Relaxed structures from a DFT study of the step ZnEt2 → ZnEt* + Et* on bare Mo(110)

They can include metastable forms, forms that only their symmetry keeps from distorting, and reference structures, such as a clean host or a free molecule. Many lattices were held, and may come from another functional. Learned potentials proposed many of the starting structures, and made any amorphous part.

A slab (4 C, 10 H, 64 Mo and 1 Zn atoms), relaxed in r2SCAN+rVV10 with the first 32 atoms held:
79
Lattice="10.8912 0 0 -3.6304 10.2683 0 0 0 22" pbc="T T F"
Mo 0.908 1.284 4.75
Mo 3.63 1.284 4.75
Mo 6.353 1.284 4.75
Mo 9.076 1.284 4.75
Mo 0 3.851 4.75
Mo 2.723 3.851 4.75
Mo 5.446 3.851 4.75
Mo 8.168 3.851 4.75
Mo -0.908 6.418 4.75
Mo 1.815 6.418 4.75
Mo 4.538 6.418 4.75
Mo 7.261 6.418 4.75
Mo -1.815 8.985 4.75
Mo 0.908 8.985 4.75
Mo 3.63 8.985 4.75
Mo 6.353 8.985 4.75
Mo 0 0 6.973
Mo 2.723 0 6.973
Mo 5.446 0 6.973
Mo 8.168 0 6.973
Mo -0.908 2.567 6.973
Mo 1.815 2.567 6.973
Mo 4.538 2.567 6.973
Mo 7.261 2.567 6.973
Mo -1.815 5.134 6.973
Mo 0.908 5.134 6.973
Mo 3.63 5.134 6.973
Mo 6.353 5.134 6.973
Mo -2.723 7.701 6.973
Mo 0 7.701 6.973
Mo 2.723 7.701 6.973
Mo 5.446 7.701 6.973
Mo 0.895 1.276 9.197
Mo 3.618 1.297 9.207
Mo 6.347 1.295 9.191
Mo 9.082 1.28 9.198
Mo -0.001 3.843 9.202
Mo 2.731 3.844 9.201
Mo 8.17 3.845 9.202
Mo 5.432 3.857 9.211
Mo -0.918 6.417 9.187
Mo 1.823 6.411 9.194
Mo 4.536 6.436 9.194
Mo 7.257 6.414 9.207
Mo -1.816 8.99 9.204
Mo 0.913 8.987 9.198
Mo 3.643 8.983 9.192
Mo 6.356 8.982 9.209
Mo -0.004 0.013 11.328
Mo 5.447 0 11.3
Mo -0.881 2.573 11.335
Mo 7.278 2.569 11.292
Mo -1.818 5.146 11.326
Mo 6.372 5.137 11.314
Mo 0.853 5.179 11.313
Mo -2.725 7.708 11.334
Mo -0.014 7.695 11.332
Mo 5.431 7.691 11.329
Mo -0.904 10.242 11.326
Mo 4.538 10.255 11.318
Mo 1.813 2.598 11.356
Mo 4.536 2.57 11.434
Mo 3.603 5.128 11.358
Mo 2.705 7.678 11.361
C 3.315 3.435 13.132
H 5.163 2.134 13.331
H 2.289 3.076 13.425
H 3.302 4.526 13.414
Zn 1.244 8.766 13.499
C 4.37 2.706 13.945
H 4.978 3.387 14.542
H 3.945 1.914 14.565
H 2.527 0.042 14.745
H -1.376 8.637 15.182
C 0.716 9.238 15.336
C -0.781 9.52 15.437
H 1.31 10.11 15.64
H 1.007 8.415 15.999
H -1.079 9.834 16.446

A slab (4 C, 10 H, 64 Mo and 1 Zn atoms), relaxed in rev-vdW-DF2 with the first 32 atoms held:
79
Lattice="10.8912 0 0 -3.6304 10.2683 0 0 0 22" pbc="T T F"
Mo 0.908 1.284 4.75
Mo 3.63 1.284 4.75
Mo 6.353 1.284 4.75
Mo 9.076 1.284 4.75
Mo 0 3.851 4.75
Mo 2.723 3.851 4.75
Mo 5.446 3.851 4.75
Mo 8.168 3.851 4.75
Mo -0.908 6.418 4.75
Mo 1.815 6.418 4.75
Mo 4.538 6.418 4.75
Mo 7.261 6.418 4.75
Mo -1.815 8.985 4.75
Mo 0.908 8.985 4.75
Mo 3.63 8.985 4.75
Mo 6.353 8.985 4.75
Mo 0 0 6.973
Mo 2.723 0 6.973
Mo 5.446 0 6.973
Mo 8.168 0 6.973
Mo -0.908 2.567 6.973
Mo 1.815 2.567 6.973
Mo 4.538 2.567 6.973
Mo 7.261 2.567 6.973
Mo -1.815 5.134 6.973
Mo 0.908 5.134 6.973
Mo 3.63 5.134 6.973
Mo 6.353 5.134 6.973
Mo -2.723 7.701 6.973
Mo 0 7.701 6.973
Mo 2.723 7.701 6.973
Mo 5.446 7.701 6.973
Mo 0.896 1.276 9.193
Mo 3.619 1.299 9.203
Mo 6.347 1.295 9.186
Mo 9.082 1.28 9.195
Mo -0.001 3.843 9.198
Mo 2.731 3.843 9.195
Mo 8.171 3.846 9.199
Mo 5.431 3.856 9.209
Mo -0.919 6.417 9.181
Mo 1.824 6.412 9.189
Mo 4.536 6.436 9.189
Mo 7.257 6.413 9.202
Mo -1.816 8.99 9.199
Mo 0.912 8.986 9.194
Mo 3.643 8.982 9.188
Mo 6.357 8.982 9.206
Mo -0.003 0.013 11.324
Mo -0.882 2.572 11.33
Mo 1.813 2.6 11.35
Mo 7.279 2.57 11.286
Mo -1.819 5.145 11.321
Mo 6.37 5.14 11.308
Mo 0.852 5.179 11.303
Mo -2.723 7.708 11.329
Mo -0.014 7.697 11.326
Mo 5.431 7.692 11.324
Mo -0.908 10.245 11.317
Mo 1.815 10.266 11.294
Mo 4.536 10.256 11.312
Mo 4.539 2.567 11.427
Mo 3.6 5.128 11.35
Mo 2.708 7.678 11.354
C 3.317 3.437 13.121
H 5.174 2.128 13.319
H 2.282 3.075 13.417
H 3.302 4.538 13.404
Zn 1.253 8.751 13.517
C 4.376 2.71 13.937
H 4.992 3.4 14.533
H 3.949 1.917 14.57
H 2.53 0.046 14.777
H -1.39 8.628 15.213
C 0.717 9.218 15.37
C -0.782 9.512 15.47
H 1.325 10.091 15.671
H 1.007 8.382 16.028
H -1.077 9.827 16.489

A slab (4 C, 10 H, 64 Mo and 1 Zn atoms), relaxed in PBEsol with the first 32 atoms held:
79
Lattice="10.8912 0 0 -3.6304 10.2683 0 0 0 22" pbc="T T F"
Mo 0.908 1.284 4.75
Mo 3.63 1.284 4.75
Mo 6.353 1.284 4.75
Mo 9.076 1.284 4.75
Mo 0 3.851 4.75
Mo 2.723 3.851 4.75
Mo 5.446 3.851 4.75
Mo 8.168 3.851 4.75
Mo -0.908 6.418 4.75
Mo 1.815 6.418 4.75
Mo 4.538 6.418 4.75
Mo 7.261 6.418 4.75
Mo -1.815 8.985 4.75
Mo 0.908 8.985 4.75
Mo 3.63 8.985 4.75
Mo 6.353 8.985 4.75
Mo 0 0 6.973
Mo 2.723 0 6.973
Mo 5.446 0 6.973
Mo 8.168 0 6.973
Mo -0.908 2.567 6.973
Mo 1.815 2.567 6.973
Mo 4.538 2.567 6.973
Mo 7.261 2.567 6.973
Mo -1.815 5.134 6.973
Mo 0.908 5.134 6.973
Mo 3.63 5.134 6.973
Mo 6.353 5.134 6.973
Mo -2.723 7.701 6.973
Mo 0 7.701 6.973
Mo 2.723 7.701 6.973
Mo 5.446 7.701 6.973
Mo 0.895 1.274 9.168
Mo 3.617 1.299 9.177
Mo 6.347 1.296 9.162
Mo 9.081 1.28 9.17
Mo -0.001 3.843 9.174
Mo 2.73 3.844 9.168
Mo 8.17 3.845 9.175
Mo 5.431 3.86 9.183
Mo -0.919 6.415 9.157
Mo 1.822 6.413 9.167
Mo 4.536 6.438 9.165
Mo 7.256 6.413 9.179
Mo -1.815 8.989 9.177
Mo 0.913 8.987 9.171
Mo 3.642 8.984 9.165
Mo 6.356 8.982 9.183
Mo 7.282 2.569 11.233
Mo 1.815 10.265 11.246
Mo -0.001 0.014 11.268
Mo -0.881 2.575 11.276
Mo 1.813 2.604 11.295
Mo -1.814 5.146 11.265
Mo 3.595 5.126 11.297
Mo 6.37 5.143 11.253
Mo 0.85 5.182 11.256
Mo -2.72 7.708 11.273
Mo -0.014 7.697 11.278
Mo 2.705 7.676 11.3
Mo 5.429 7.69 11.268
Mo -0.905 10.239 11.269
Mo 4.535 10.257 11.257
Mo 4.54 2.567 11.371
C 3.307 3.436 13.017
H 5.184 2.127 13.194
H 2.263 3.073 13.312
H 3.293 4.543 13.305
Zn 1.224 8.768 13.434
C 4.359 2.703 13.817
H 3.942 1.887 14.428
H 4.977 3.38 14.427
H 2.689 0 15.11
C 0.922 9.131 15.341
H -1.186 8.552 15.44
H 1.575 9.983 15.609
C -0.536 9.41 15.679
H 1.305 8.254 15.894
H -0.679 9.638 16.753
